DFT results

Formula & System & Method & Remark & E$_{vac}$ − E$_{VBM}$ [eV] \\
\hline
molybdenum disulfide (MoS$_{2}$) & sheet & DFT-PBE & - & 5.80 \\
Zn3CdBr8 & sheet, on the lattice of Zn3CoBr8 & hybrid DFT (HSE06) & - & 7.74 \\
SSeSn & sheet & DFT-PBEsol & doubtful & 5.57 \\
SrSbSe2Cl & sheet & DFT-PBEsol & - & 5.39 \\
chromium(III) chloride (CrCl$_{3}$) & sheet, +2% in-plane biaxial strain & DFT-PBEsol & - & 6.52 \\
SnPtS4 & sheet & PW91 & - & 6.19 \\
tin disulfide (SnS$_{2}$) & sheet & HSEsol & - & 7.43 \\
SnGeRhVSe6 & sheet & DFT-PBEsol & doubtful & 4.39 \\
cobalt chloride (CoCl$_{2}$) & sheet, uniaxially strained in-plane by +2%, normal to a shortest lattice vector, remaining dimensions unchanged & DFT (r2SCAN) & - & 7.03 \\
Bi2Sb2Se3Te3 & sheet & hybrid DFT (HSE06) & doubtful & 5.90 \\
Mo$_{2}$S$_{4}$Se$_{2}$Ti & sheet, lattice parameters set to TiSn$_{2}$S$_{4}$Se$_{2}$ values & DFT-PBE & doubtful & 5.81 \\
aluminum bromide (AlBr$_{3}$) & sheet & DFT-PBE & - & 7.01 \\